DFT results

B2Ir3Ta (P6/mmm) by DFT-PBE => theoretical density 16.90 g/cc, energy relative to competing phases 261 meV/atom, cohesive energy per atom 7.34 eV per atom, density of states at the Fermi energy 0.47 per eV per atom